Simulation summary

r²SCAN predicts that a N vacancy neighboring Sn at the Ga position (V_N–Sn_Ga) in hexagonal GaN (lowest-energy configuration for each charge state) (remark: not checked against measurements) has a charge-state transition level (+1/0) referenced to the VBM of 2.04 eV, a rate of change with pressure of E_T − E_V for the (+1/0) level of -5 meV/GPa and a pressure coefficient of E_C − ε(+1/0) of 41 meV/GPa. PBEsol on r2SCAN+rVV10 geometries predicts that Pmn21-HfO₂ (polar orthorhombic) as a freestanding (010) slab 6 cation layers thick (indexed in a 3.4 × 5.1 × 3.8 Å basis, double-sided H₂O adsorption, 1 per side per 26 Å² cell) (remark: not checked against measurements; sensitive to the arrangement of H) has a magnitude of the vacuum potential step across the slab of 0.01 eV. harmonic transition-state theory on RPBE//rev-vdW-DF2 gives the reaction Ti(N(CH3)2)2(NH)Cl* → Ti(N(CH3)2)2(HCl)N* on N/Ti-terminated TiN(100) (remark: probably too high; no saddle, and the path may rise further) a base-10 logarithm of the forward reaction rate constant in s⁻¹ at 200 °C of -7.6, a base-10 logarithm of the forward reaction rate constant in s⁻¹ at 300 °C of -3.5 and a base-10 logarithm of the forward reaction rate constant in s⁻¹ at 400 °C of -0.6. PW6B95-D3(BJ)//ωB97X-D3(BJ) gives the gas-phase protolysis Co(acac)2 + H2O2 → Co(acac)(OOH) + Hacac (Hacac: acetylacetone (enol), acac: acetylacetonate) (remark: the same calculation in ωB97M-V missed its lab check on transition metals' reaction enthalpies) a ΔH_rxn at 298 K of 100.6 kJ mol⁻¹. r2SCAN+rVV10 gives hydroxylated tetragonal SrTiO₃(001) (SrO termination, reconstructed) with Sr-Sr bridging OH and lattice OH, after adsorbing 5.0 HF per nm² (in-plane supercell area: 1.21 nm2) (remark: a rebuilt layer, which a real surface needn't reach; from a provisional projection) an average ICOHP of the intact O–Sr back bonds before surface modification (lifted surface O bonded to 1 added H) of -0.95 eV and an average ICOHP(O–Sr) after modification over the back bonds that remain intact for a lifted surface O bound to 1 added H of -0.73 eV. r²SCAN gives a Zn atom (bonded to 4 O; 3.96 Å from the defect) at interstitial H (charge -1; as a hydroxyl; nearest metals Zn at 2.2 Å, Zn at 2.4 Å, Zn at 2.4 Å, Zn at 2.5 Å and Zn at 2.6 Å) in amorphous Ga-Zn oxide (Ga:Zn = 1:2) (remark: such values missed their lab check; a learned potential made the glass; metals trap two of the electrons, and in HSE06 such forms are almost never as stable as charge +1; includes a lasting rearrangement of the glass) a ⁶⁷Zn quadrupolar coupling constant C_Q of 27.0 MHz and a η (EFG) of 0.85. r2SCAN on HSE06 geometries gives a H interstitial neighboring C at a substitutional site (Hᵢ–C_Ge) in α-Ge (at the measured lattice, charge 0, spin 1/2, about C3v symmetry, nucleus: Ge with 4 Ge at 2.44 to 2.45 Å, 5.98 Å from the atom with the most spin, mean of 3 alike) a local spin population from Voronoi analysis of 0.023 electrons. r2SCAN+rVV10 predicts that the reaction Si-CH3 + CH3OH → Si-OCH3 + CH4 of one molecule with one Si-CH3 bond in Si₃₀C₁₀O₅₅H₃₀ model of organosilicate glass (SiCOH) with a methyl-to-silicon ratio of 1:3 (at one 1.83 Å bond picked as typical, with the attacked Si bonded to O at 1.61, O at 1.62, O at 1.64 and C at 1.83 Å, and the leaving C to 3 H and 1 Si at angles of 110°, 111° and 112° to the bond, with the molecule beside it, before it reacts) (remark: the glass is a bond-switching model) has a Bader charge on the attacked Si atom of 3.16 e, a Bader charge on the leaving C atom of -0.70 e, a Bader charge on the O atom of the molecule of -1.21 e and a net atomic charge of the transferred H from Bader analysis of 0.64 e. LAK on r2SCAN geometries gives a Zn atom (bonded to 4 O; 2.73 Å from the defect) at interstitial H (charge -1; as H on metal; nearest metals Ga at 1.6 Å, In at 2.2 Å, Zn at 2.6 Å, Zn at 2.7 Å and Ga at 3.6 Å) in amorphous In-Ga-Zn oxide (In:Ga:Zn = 1:1:2) (remark: such values missed their lab check; a learned potential made the glass; usually not the lowest form at this charge; includes a lasting rearrangement of the glass) a ⁶⁷Zn quadrupolar coupling constant C_Q of -11.2 MHz. r2SCAN+rVV10 predicts that a C atom (in CF2; bonded to 2 F, and to Cl and Si of the surface) of reacted CF2 (turned into CClF2 (with Cl from the slab, on Si)) on Si(111), with one Cl on each top Si atom (coverage 0.87 per nm²) (remark: other products may be lower) has an internuclear distance of the carbon-fluorine bond of 1.35 Å, a C–Cl bond length to the surface of 1.76 Å, a C–Si bond length to the surface of 1.96 Å and a height relative to the topmost heavy atom of the surface before adsorption of -0.1 Å. HSE06 predicts that an O vacancy with 2 N in place of 2 O beside it near the interface of amorphous ZrO₂ on amorphous Al₂O₃ (d_int = 0.1 Å (in a-Al₂O₃, from interface #1)) (remark: one site in one model; involves a charge at which two N have bonded as N2 or its anion; a nearby site is lower; a lower state of another sort isn't counted; includes a wider rearrangement of the stack; this method missed its lab check) has a Fermi level above the amorphous ZrO₂ VBM at which charge states +5 and +3 have equal formation energy of 2.23 eV, a Fermi level above the amorphous ZrO₂ VBM at which charge states +4 and +3 have equal formation energy of 2.29 eV and a Fermi level above the amorphous ZrO₂ VBM at which charge states +3 and +2 have equal formation energy of 2.33 eV. PBEsol ΔSCF on r2SCAN+rVV10 geometries predicts that a Ta atom (in C12H29N3Ta; bonded to 3 N, and to 3 O of the surface) of the adsorbed product of the step O-H* + Ta(NtBu)(NEt2)3 → O-Ta(NtBu)(NEt2)2* + HNEt2 on surface-hydroxylated (0001) α-Al₂O₃ (areal density of bridging OH = 15.3 nm⁻²) (adsorption density 0.73 nm⁻²) (remark: not checked against measurements; the product may have lower forms; less sure for a transition metal in a compound) has a core-level Ta 4f7/2 binding-energy shift (relative to Ta bonded to 4 N in gaseous Ta(NtBu)(NEt2)3) of -0.60 eV. HSE06 ΔSCF on r2SCAN geometries gives an In atom (with a share of the trapped electrons; neighbours O at 2.10, 2.13, 2.17 and 2.24 Å; nearest metal In at 2.99 Å; 2.02 Å from the defect) at an O vacancy (charge 0; the missing O was bonded to 3 In; nearest metals In at 1.7 Å, In at 2.0 Å, In at 2.2 Å, In at 3.2 Å and In at 3.3 Å) in amorphous In-Ga-O with In:Ga = 2:1 (remark: not checked against measurements; a learned potential made the glass) an In 3d core-level binding energy shift relative to the In average in the defect-free film of 0.03 eV. PBEsol (partly with r2SCAN force constants) + T-matrix gives Ca on C's site in 4H-SiC (P63mc) (4H polytype, hexagonal (h) C site, charge +3, 1 unpaired electron, Ca relaxed off the site) (remark: not checked against measurements; the defect's scattering is probably a little low; a charged defect's resonance can depend on the cell's size; leaves out scattering by the defect's spin or reorientation; rough, as its electronic state depends on the k-points) a first (lowest) phonon-scattering resonance frequency, from phase shifts, whether sharp or broad of 3.1 THz. transition-state theory on HSE06-D3(BJ)//r2SCAN+rVV10 with a CCSD(T) cluster correction gives the reaction N-SiH2(NH2)* + NH3 → N-SiH(NH2)2* + H2 (co-reactant's ligand exchange; following N-H* + SiH2(NEt2)2 → N-SiH2(NEt2)* + HNEt2 and then N-SiH2(NEt2)* + NH3 → N-SiH2(NH2)* + HNEt2; the grafted Si is bonded to one NH of the surface) on NH₂/NH-terminated β-Si₃N₄(0001) (6.0 and 6.0 nm⁻², respectively) (computational cell spanning 1.50 nm^2) (remark: r2SCAN+rVV10 missed its lab check on barriers) a decadic logarithm of the rate of passage over the barrier (s⁻¹ per empty site) starting from gas at 1 Torr and 100 °C of -15.6, a decadic logarithm of the rate of passage over the barrier (s⁻¹ per empty site) starting from gas at 1 Torr and 200 °C of -12.0, a decadic logarithm of the rate of passage over the barrier (s⁻¹ per empty site) starting from gas at 1 Torr and 300 °C of -9.7, a decadic logarithm of the rate of passage over the barrier (s⁻¹ per empty site) starting from gas at 1 Torr and 400 °C of -8.0, a log10 of the first-order rate constant in s⁻¹ for barrier crossing from the adsorbed state at 100 °C of -10.2 and a log10 of the first-order rate constant in s⁻¹ for barrier crossing from the adsorbed state at 200 °C of -5.7. r²SCAN predicts that an In atom (bonded to 5 O; 2.79 Å from the defect) at an O vacancy (charge +2; the missing O was bonded to 2 In and 2 Zn; nearest metals Zn at 2.2 Å, Zn at 2.7 Å, In at 2.8 Å, In at 3.0 Å and Zn at 3.1 Å) in amorphous In-Zn-O with In:Zn = 1:2 (remark: not checked against measurements; a learned potential made the glass; without the cell's charged background, about 0.2 eV higher per unit of positive charge; with the core hole its sign may differ) has an initial-state In 1s binding energy relative to the average for indium in the defect-free film of 0.22 eV and a ΔE_B(In 1s, initial state) with respect to the same site in the defect-free cell of 0.09 eV. HISS gives an As vacancy near the interface of Al₂O₃ on an As-terminated In₀.₅Ga₀.₅As(001) surface (3.8 Å into the In₀.₅Ga₀.₅As from interface 1, the upper As-terminated (001) face of In₀.₅Ga₀.₅As against Al₂O₃, site bonded to 2 Ga + 2 In) (remark: one site in one model; includes a wider rearrangement of the stack; not converged with the cell's size; the same calculation in HSE06 missed its lab check) a (+1/-1) charge transition level above the VBM of In₀.₅Ga₀.₅As of 0.68 eV. HISS predicts that Os at the Ga position (Os_Ga) in beta-Ga₂O₃ (C2/m) (Ga site, CN = 6 (O), d_avg = 2.00 Å, M = 3 μB (q = +2), 2 μB (q = +1)) (remark: such barriers missed their lab check, and real ones can be far lower) has a Marcus-theory energy barrier to electron capture, initial charge +2 of 1.16 eV. r2SCAN+rVV10 gives the reaction La-O + H2 → La-H + H-O of one molecule with one La-O bond in amorphous La₂O₃ network (at one 2.39 Å bond picked for a low transition state and for a low product, with the attacked La bonded to 6 O, and the leaving O to 3 La at angles of 105° and 106° to the bond, at the transition state) (remark: a learned potential made the glass; the attacked bond doesn't fully break) a partial-Hessian imaginary frequency (remaining host atoms fixed) of 428 1/cm, a distance between the attacked La and the leaving O of 2.51 Å, an internuclear distance r between the target lanthanum and the molecule's hydrogen atom that attacks it of 2.55 Å, a distance of the transferred hydrogen from the incoming molecule's attacking hydrogen of 0.89 Å and a distance between the leaving O and the transferred H of 1.46 Å. harmonic transition-state theory on r2SCAN+rVV10//rev-vdW-DF2 predicts that Ir(cyclo[C(CH₂CH₂)CHCHCHCH])(cod)* → Ir(cod)* + cyclo[C(CH₂CH₂)CHCHCHCH]* on Ir(100) (cod: 1,5-cyclooctadiene) (remark: the same calculation in rev-vdW-DF2 missed its lab check on barriers; an adsorbate's ring lies on the surface, and has nearly left its metal; close to its periodic image, so may depend on the cell's size; the barrier may be far too high, as the path may not begin at the reactant's lowest pose; no saddle, as the path falls straight to the products) has a base-10 logarithm of the forward reaction rate constant in s⁻¹ at 200 °C of 6.7, a base-10 logarithm of the forward reaction rate constant in s⁻¹ at 300 °C of 7.7 and a base-10 logarithm of the forward reaction rate constant in s⁻¹ at 400 °C of 8.4. PBEsol ΔSCF on r2SCAN+rVV10 geometries predicts that a C atom (bonded to O and 2 C, and to O of the surface) of intact adsorbed hexafluoroacetylacetone (enol) on bare, unpassivated (111) Cu₂O (adsorption density 0.81 nm⁻²) (remark: its lab check passed, but had no case like this; another termination may be more stable; the surface is metastable, as it has a lower form; includes a rearrangement of the slab; at best metastable, as a reacted form is lower; less sure, as electrons probably drifted into a level that the hole pulls down) has an E_B(C 1s) (adsorbate-free surface E_vac = 0, calibrated to one experimental line) of 293.31 eV. r²SCAN predicts that an O atom (bonded to 1 In and 2 Ga; 2.89 Å from the defect) at interstitial H (charge -1; as H on metal; nearest metals Ga at 1.5 Å, In at 2.2 Å, Ga at 2.7 Å, Ga at 3.1 Å and Ga at 3.2 Å) in amorphous In-Ga oxide (In:Ga = 1:5) (remark: such values missed their lab check; a learned potential made the glass; usually not the lowest form at this charge) has a nuclear quadrupole coupling constant C_Q of ¹⁷O of 5.22 MHz and a η (EFG) of 0.42. r²SCAN gives an O atom (bonded to 4 In; 3.97 Å from the defect) at interstitial H (charge -1; as H on metal; nearest metals In at 1.8 Å, In at 1.9 Å, Zn at 2.2 Å, Zn at 3.5 Å and In at 3.5 Å) in amorphous In-Zn oxide (In:Zn = 5:1) (remark: not checked against measurements; a learned potential made the glass; usually not the lowest form at this charge; without the cell's charged background, about 0.2 eV higher per unit of positive charge; with the core hole its sign may differ) an initial-state O 1s binding energy relative to the average for oxygen in the defect-free film of 0.20 eV and a ΔE_B(O 1s, initial state) with respect to the same site in the defect-free cell of 0.02 eV. rev-vdW-DF2 predicts that CH₃N(CH₃)CH₂CH₂ on the Al-terminated (10-11) surface of Ni₂Al₃ has a shortest C–Al bond length between adsorbate and surface of 2.03 Å, a shortest N–Al bond length between adsorbate and surface of 2.16 Å, a carbon–carbon bond length in the adsorbate of 1.52 Å and a max. C-N bond length (adsorbate) of 1.51 Å. r²SCAN predicts that ZrN (Fm-3m) (under [111] uniaxial compressive stress) has a transverse strain perpendicular to the loading direction and to [1-10] at 12% compressive strain of 3.9 %, a transverse strain perpendicular to the loading direction and to [1-10] at 14% compressive strain of 4.7 %, a transverse strain perpendicular to the loading direction and to [1-10] at 16% compressive strain of 5.6 %, a transverse strain perpendicular to the loading direction and to [1-10] at 18% compressive strain of 6.5 %, a transverse strain perpendicular to the loading direction and to [1-10] at 20% compressive strain of 7.7 % and a transverse strain perpendicular to the loading direction and to [1-10] at 22% compressive strain of 8.9 %. rev-vdW-DF2 gives the band of the bend of OH bonded to Ru and Si (one mode per cell) at the reacting site before the step O-Ru(EtCp)* + N2H4 → O-Ru(NHNH2)* + EtCpH (earlier: Ru(EtCp)(dmpd) binds at O-H and loses dmpd as Hdmpd; dmpd = 2,4-dimethylpentadienyl) on α-cristobalite SiO2(101) with 4.9 single silanols per nm² (1.6 nm² cell) (remark: not checked against measurements) an I_IR per cell (E ⊥ surface) of 0.4 km/mol. PBEsol on r2SCAN geometries predicts that Fe on Si's site in TiSi2 (Cmcm) (the lowest of the inequivalent sites, rich limits set by the pure elements or spontaneous vacancies, ignoring other compounds) (remark: not checked against measurements) has a solution energy of Fe under Ti-rich conditions, relative to bulk Fe of -0.19 eV and a solution energy of Fe under Si-rich conditions, relative to bulk Fe of 0.81 eV. LC-ωPBE-D3(BJ)/SMD//B3LYP-D4 gives the aqueous oxidation of the Si-Si bond of Si(OH)3-Si(OH)3 (a cluster model of silicon) by peracetic acid (explicit solvation by 3 extra waters, 1 molar etchant, oxidation in more than one elementary step) (remark: this method missed its lab check) a ΔG of the reactant complex vs. separated reactants (25 °C) of 11.0 kJ mol⁻¹, a ΔG‡(TS1) vs. separated reactants (Si–O formation, 25 °C) of 92.3 kJ mol⁻¹, a ΔG of the adduct intermediate with respect to the separate reactants at 25 °C of 75.0 kJ mol⁻¹, a ΔG‡ of TS2 for Si–O formation with Si–Si cleavage, O–O cleavage and H transfer at 25 °C, measured from the separated reactants of 97.0 kJ mol⁻¹ and a relative free energy of the product complex (PC) at 25 °C, with the sum of the isolated reactants set to zero of -580.7 kJ mol⁻¹. r2SCAN with a full core hole predicts that an O atom (neighbours Ga at 1.93 Å (which has 5 O), Ga at 1.99 Å (5 O), In at 2.26 Å (6 O), In at 2.27 Å (6 O); 1.67 Å from the defect) at an O vacancy (charge +2; the missing O was bonded to 3 Ga; nearest metals Ga at 1.6 Å, Ga at 2.1 Å, Ga at 2.7 Å, Ga at 2.7 Å and In at 3.2 Å) in amorphous InGaZnO4 (cooled at 3 K/ps) (1 eV broadening, energy scale calibrated to ZnO's measured peak) (remark: such values missed their lab check; a learned potential made the glass; includes a lasting rearrangement of the glass) has an oxygen K-edge XAS onset (0.25 Mb cross-section threshold) of 532.16 eV, an O K-edge XAS centroid (528–548 eV) of 538.88 eV, an energy of the 1st of 2 peaks in the oxygen K-edge X-ray absorption spectrum of 533.8 eV and a hν at the 2nd of 2 O K-edge absorption maxima of 540.8 eV. r2SCAN-D4//rev-vdW-DF2 predicts that Ga(iPr-guan)3 (solid) (hypothetical P-1 molecular crystal with 2 formula units in the primitive cell, packing taken from the In analog) (remark: the same calculation in rev-vdW-DF2 missed its lab check on differences between like compounds) has a subl. enthalpy (298 K) of 128.5 kJ mol⁻¹. harmonic transition-state theory on r2SCAN+rVV10//rev-vdW-DF2 gives HCOOH* → CHOH* + O* on Ru(0001) with 1.3 nm⁻² of preadsorbed 1,3-cyclohexadiene (1.59 nm² cell, chd: 1,3-cyclohexadiene) (remark: the same calculation in rev-vdW-DF2 missed its lab check on clean surfaces' barriers; an adsorbed state may be short-lived; the search may have missed a lower arrangement of the layer) a log10 of the reverse rate constant in s⁻¹ at 300 °C, per site at unit coverages of 0.1. rev-vdW-DF2 gives CH adsorbed on Al-terminated γ-TiAl(110) precovered with 15.3 Al per nm² (1.37 nm² cell) (remark: this method missed its lab check on clean surfaces) a formation energy (reference species: CH₄(g), H₂(g)) of 1.11 eV and an adsorption energy relative to that on the clean surface (positive = destabilized) of 0.42 eV.